Calculated properties

| compound | symmetry | system | method | remark | result |
|---|---|---|---|---|---|
| single antimony adatom on suspended monolayer WSe2 (1H polytype) without defects | - | - | RPBE on r2SCAN+rVV10 geometries | the same calculation in r2SCAN+rVV10 missed its lab check | depth of the deepest binding site below the free-atom energy (positive if bound) -0.08 eV; ΔETS for atom permeation, referenced to the gas-phase atom 5.82 eV |
| Cu | Fm-3m | Si_Cu + B_i defect complex, cell with 108 lattice sites, defect–defect distance 3.31 Å, 3 bridging host atoms, B 6-fold coordinated to Cu | PBEsol on rescaled r2SCAN geometries | not checked against measurements; the lone B has another site of nearly the same energy | binding energy (positive for attraction) -0.102 eV |
| one Sn atom on free-standing pristine monolayer 1H-NbS2 | - | - | RPBE on rev-vdW-DF2 geometries | the same calculation in r2SCAN+rVV10 missed its lab check | depth of the deepest binding site below the free-atom energy (positive if bound) 3.46 eV; ΔETS for atom permeation, referenced to the gas-phase atom 1.93 eV |
| single Pb atom on freestanding graphene with a divacancy whose 4 edge carbons each bind a single H | - | - | r2SCAN+rVV10 | this method missed its lab check | depth of the deepest binding site below the free-atom energy (positive if bound) 0.96 eV; ΔETS for atom permeation, referenced to the gas-phase atom 3.04 eV; energy at the most stable site relative to bulk Pb 2.14 eV; energy relative to bulk Pb at the transition state for passing through 6.14 eV; energy at the global minimum site vs. adatom on the pristine sheet -0.49 eV; relative energy of the pass-through transition state (zero: adatom on pristine sheet) 3.51 eV |